Computed values

| Formula | Symmetry | Case | Method | Remark | Q_Bader(Ca), lowest-energy state [e] | Ca magnetic moment in the lowest-energy configuration [μ_B] | Relaxation volume in the lowest-energy state [Å3] | Nearest calcium-nitrogen separation in the lowest-energy state [Å] | Nearest calcium-vanadium separation in the lowest-energy state [Å] |
|---|---|---|---|---|---|---|---|---|---|
| VN (vanadium(III) nitride) | P-6m2 | Ca diffusing by the vacancy mechanism, replacing vanadium, with a vanadium-site vacancy as its partner | r2SCAN meta-GGA | a structure wasn't relaxed in its final electronic state | 1.28 | 0.02 | 7.3 | 2.14 | 2.67 |